Simulation summary

Compound, Space group, System, Theory, Result
Co₄Ir₂MoNb, Pm, 1 + 1 superlattice, SevenNet-0 (machine-learned potential), compression modulus 208 GPa
Cu₄Ge₂TeSSe₄, Cm, 2 + 2 superlattice, rSCAN, formation enthalpy -0.3 eV per atom
Ni₆PtMn, P4/mmm, 2 + 2 superlattice, PBEsol, average volume per atom 11 A^3/atom
VCrB2, C2/m, 2 + 2 superlattice, PET-OMat-S (machine-learned potential), "G_VRH 219.9 GPa; E_VRH 517.2 GPa; isotropic Poisson ratio (VRH) 0.176; polycrystalline longitudinal elastic wave velocity v_l 9.699 km s⁻¹; speed of sound (shear waves, polycrystal) 6.082 km s⁻¹; elastic-constant Debye temperature T_D 969.6 K"